{"compound": "NiPd₂", "space_group": "I4/mmm, No. 139", "system": "+3% uniaxial strain parallel to [001]", "method": "vdW-DF-C09", "magnetic moment [μB per atom]": 0.46}
{"compound": "CoAl₃Ca₄O₁₀", "space_group": "C2, No. 5", "method": "r2SCAN", "magnetic moment [μB per atom]": 0.11}
{"compound": "Bi₂CoO₆", "space_group": "P3̄1m, No. 162", "method": "LDA+U", "magnetic moment [μB per atom]": 0.34}
{"compound": "γ′-Co₄N", "system": "under biaxial strain of -1.5% in the (111) plane", "method": "r2SCAN+rVV10", "magnetic moment [μB per atom]": 1.34}